Calculated properties

[PET-OMat-S+D3(BJ) (machine-learned potential)] GaInSbP in Cm: energy of mixing from InGaSb2 and InGaP2 in the P3m1 structure = 1.280 meV/atom